formula  space group  case  functional  calculated electronic band gap [eV]
MgLaCuAs$_{2}$  P3m1  -  PBE0  1.63
ScInGa$_{2}$N$_{4}$(0 1 0) slab  C2/m  6.3 Å film  HSE06  1.17